Simulation summary

[RPBE] In2GaAlO6 (Cm) (remark: doubtful: it includes the strain energy of another functional's geometry): mixing energy relative to Ga3AlO6 and In3AlO6 in the Cm structure = 14.63 meV per atom